Calculated properties

r2SCAN with half a core hole run on non-crystalline InGaZnO4 formed by cooling at 3 kelvin per picosecond, O atom (neighbours Ga at 1.86 Å (which has 4 O), Zn at 2.02 Å (4 O), Zn at 2.08 Å (4 O), Zn at 2.17 Å (4 O); 2.56 Å from the defect) at an O vacancy (charge +2; the missing O was bonded to 1 In and 2 Ga; nearest metals Ga at 2.4 Å, Zn at 2.7 Å, Ga at 2.7 Å, In at 2.8 Å and Zn at 2.8 Å), 1 eV broadening, energy scale calibrated to ZnO's measured peak (remark: not checked against measurements; a learned potential made the glass) finished: O K-edge σ_abs at peak 1 of 5 = 1.17 Mb, O K-edge absorption cross section at the 2nd of 5 peaks = 1.21 Mb, σ_peak (O K-edge XAS, peak 3 of 5) = 0.75 Mb, absolute height of the 4th of 5 oxygen K-edge XAS peaks = 0.50 Mb, absolute height of the 5th of 5 oxygen K-edge XAS peaks = 0.48 Mb